Calculated properties

Q: What does HSE06 on r2SCAN+rVV10 geometries give for La,Ce-codoped polar orthorhombic (Pca2_1) ZrO2 with La on 6.25% and Ce on 3.12% of the cation sites and compensating vacancies on 1.56% of the O sites (unstressed, one Zr29La2CeO63 SQS, uniform polarization inversion, polar → tetragonal → reversed polar)?
A: The calculated band gap Eg (at the transition state) is 4.05 eV.

Q: What does HSE06 on r2SCAN+rVV10 geometries give for polar o-ZrO2 with 3.12% of the cations replaced by Sr and 1.56% of the O sites left vacant as compensation (uniform cation-plane-crossing switching path through Pbcm (oxygen crosses), (001) film, ε_biax = -2%, one quasirandom Zr31SrO63 cell)?
A: The calculated band gap Eg (at the transition state) is 4.83 eV.

Task: estimate the HSE06 on r2SCAN+rVV10 geometries result for wurtzite GaN with Sc on 41.7% of the cation sites, with the dopants filling adjacent basal planes in turn (stress-free, Ga28Sc20N48 cell) (remark: this method missed its lab check).
Answer: calculated band gap Eg (counting any defect levels) 3.65 eV

Q: What does DFT-PBEsol give for lanthanum and niobium co-doped tetragonal-phase HfO2 (P42/nmc), at 6.25% and 6.25% of cation sites, respectively (zero pressure, one Hf28La2Nb2O64 SQS) (remark: not checked against measurements; the tetragonal cell is distorted, and is tetragonal only on average)?
A: The calculated band gap Eg (counting any defect levels) is 3.30 eV.

Q: What does HSE06 on r2SCAN+rVV10 geometries give for Ca-doped monoclinic HfO2 (P21/c) with Ca on 3.12% of cation sites and charge-compensating vacancies on 1.56% of O sites (epitaxially strained to the (001) plane of the polar phase at -2% biaxial strain, in its own lowest-energy orientation, single Hf31CaO63 SQS) (remark: not checked against measurements)?
A: The calculated band gap Eg (counting any defect levels) is 5.43 eV.

Task: estimate the HSE06 on r2SCAN+rVV10 geometries result for Zn and Si co-doped wurtzite GaN (8.33% and 8.33% of cation sites, respectively) (zero stress, single Ga40Zn4Si4N48 SQS, homogeneous polarization switching via the nonpolar h-BN-like phase).
Answer: calculated band gap Eg (at the transition state) 2.74 eV

Task: estimate the HSE06 on r2SCAN+rVV10 geometries result for the 180° domain wall on (010) in polar orthorhombic (Pca21) HfO2 (with the tetragonal pattern kept and the polar layers shifted by half a cell, strained across the polar axis by 0% along a and -1.5% along b) (remark: not checked against measurements).
Answer: calculated band gap Eg (of a single domain, on the supercell's k-mesh) 6.13 eV, calculated band gap Eg (with the walls, on the supercell's k-mesh) 6.05 eV, valence-band edge shift with respect to the single domain 0.08 eV and conduction band edge relative to a single domain's 0.00 eV

Q: What does DFT (LDA) give for RP-structured Sr4Ti3O10 ((001) film at +0.5% biaxial strain, space group Cmce) (remark: not checked against measurements; its symmetry isn't settled)?
A: The calculated band gap Eg is 1.84 eV.

Q: What does DFT (LDA) give for Gd-doped monoclinic Hf0.5Zr0.5O2 (P21/c) with Gd on 6.25% of cation sites and charge-compensating vacancies on 1.56% of O sites (epitaxially strained to the (001) plane of the polar phase at +3% biaxial strain, in its own lowest-energy orientation, single Hf15Zr15Gd2O63 SQS) (remark: not checked against measurements; 4f levels left out)?
A: The calculated band gap Eg (counting any defect levels) is 3.70 eV.

Task: estimate the HSE06 on r2SCAN+rVV10 geometries result for a 3-layer stack of MoSi2N4 in AbBcBbA BcCaCcB AbBcBbA stacking (stacking written from the bottom layer up, anion sites capitalized) (remark: not checked against measurements).
Answer: calculated band gap Eg 2.23 eV

Task: estimate the DFT-HSE06 result for t-phase HfO2 (P42/nmc) with 6.25% Sr (cation-site basis) and 3.12% compensating O vacancies (O-site basis) (zero pressure, one Hf30Sr2O62 SQS) (remark: not checked against measurements; the tetragonal cell is distorted, and is tetragonal only on average).
Answer: calculated band gap Eg (counting any defect levels) 5.93 eV

Q: What does HSE06 on r2SCAN+rVV10 geometries give for Ca and Hf co-doped wurtzite Al0.67Sc0.33N (2.08% and 2.08% of cation sites, respectively) (stress-free, one Al30Sc16HfCaN48 SQS, most favourable unconstrained ferroelectric reversal path identified in a cell of 48 f.u.)?
A: The calculated band gap Eg (at the transition state) is 2.74 eV.

Task: estimate the DD-PBE0 on r2SCAN+rVV10 geometries result for CaHfO3 with the perovskite structure (film orientation (001), biaxial strain 0%, space group Pnma (No. 62)) (remark: not checked against measurements; functionals give different space groups).
Answer: calculated band gap Eg 6.69 eV

Task: estimate the HSE06 on r2SCAN+rVV10 geometries result for polar orthorhombic (Pca21) ZrO2 with Lu on 3.12% of the cation sites and Nb on 3.12% of the cation sites (stress-free, one quasi-random Zr30LuNbO64 cell, uniform polarization reversal with the polar and spacer layers swapping roles) (remark: the band's highest image may be no saddle; another path to the same state is lower).
Answer: calculated band gap Eg (at the transition state) 5.23 eV

Task: estimate the DFT (LDA) result for polar o-HfO2 with 12.5% of the cations replaced by Sc and 3.12% of the O sites left vacant as compensation ((111) film, εxx = εyy = +2%, single SQS cell (Hf28Sc4O62)) (remark: not checked against measurements).
Answer: calculated band gap Eg (counting any defect levels) 3.60 eV

Task: estimate the HSE06 on r2SCAN+rVV10 geometries result for a (001) superlattice of rutile TiO2 and SiO2 (7 and 1 cation planes in turn, stress-free, space group C2/m) (remark: not checked against measurements).
Answer: calculated band gap Eg 3.34 eV